Calculations on a neutral vacancy on the B sublattice in Na3BN2 (space group P21/c) (24-atom cell, μi = μi(pure element)) with MACE-MPA-0+D3(BJ) (machine-learned potential) yield a formation energy of 4.5 eV.
Calculations on a (100)-oriented surface of RuCoAl intermetallic (space group I4mm) (film thickness 4.3 Å) with PBEsol yield a surface energy of 2.9 J/m2.